Calculated properties

With PBEsol, we obtain for a neutral W-on-Te antisite in WMo2S5Te (P3m1) (36-atom cell) a net spin moment of the cell of 1.987 μB and a largest spin moment on one atom of 1.386 μB.